Y on Zr's site in amorphous ZrB2 (mean over sites) was studied in RPBE on r²SCAN geometries (remark: not checked against measurements; a learned potential made the glass), where its substitution energy (against bulk Y and bulk Zr) equals 0.79 eV.